r2SCAN meta-GGA gives HfTiWGa₄ (I-4m2) a mass density of 10.23 g/cc, a decomposition energy (negative if stable) of 66 meV/atom, an E_coh of 4.70 eV atom⁻¹ and a DOS at EF of 0.25 per eV per atom.
r2SCAN meta-GGA gives Ti₃Te₂O₁₂ (P-3) a mass density of 4.54 g/cc and an E_coh of 5.21 eV atom⁻¹.
r2SCAN meta-GGA gives the (110) surface of ZrPd₂Pt (Cmcm) a surface energy γ of 1.96 J/m^2.
r2SCAN meta-GGA predicts that the (20-1) surface of B-type Gd₂O₃ has an ionization potential of 6.09 eV.